Ba2ZnAsBi in Cmc21 | DFT (r2SCAN) | mass density: 5.942 g/cm³ | ⟨d_NN⟩: 2.879 Å | lattice parameter a: 4.506 Å | lattice parameter b: 18.34 Å | c-axis lattice parameter: 8.441 Å | mean distance d_avg of the 2 nearest atoms from the Zn site: 2.546 Å